DFT results

According to DFT (r2SCAN), hexagonal CHfTiW in #187 has a density of 11.74 g/cm³, a mean distance to the nearest neighbour of 2.350 Å, a lattice constant a of 3.038 Å, a lattice constant c of 14.94 Å and a mean distance from the Hf site to its 12 nearest neighbours of 3.062 Å. According to LDA (VWN), tetragonal BiCa₂NSr in #123 (remark: doubtful: it includes the strain energy of another functional's geometry) has an energy of mixing from Ca3NBi and Sr3NBi in the Pm-3m structure of 19.71 meV/atom. At the PET-OMAD-S (machine-learned potential) level, cubic AgCl₄K₃ in #221 shows a shear modulus (Hill average) of 11.11 GPa, a Young's modulus (Hill average) of 29.29 GPa, a highest zone-centre vibration of the computed cell of 191.1 cm⁻¹, a Poisson's ratio (Hill average) of 0.318, a longitudinal speed of sound in a polycrystal of 3.857 km/s and a transverse speed of sound in a polycrystal of 1.992 km/s. According to DFT-PBEsol, C₂Ca-I (uniaxially strained by -3% along [110]) has an energy relative to the unstrained cell of 5.623 meV/atom and a uniaxial stress, positive in tension of -3.912 GPa.